Computed values

formula	symmetry	method	effective hole mass parallel to b [m0]	effective hole mass along the ab-plane normal [m0]	hole eff. mass (a direction) [m0]
MgZn7O8	Cm, No. 8	r2SCAN	1.8	1.8	3.1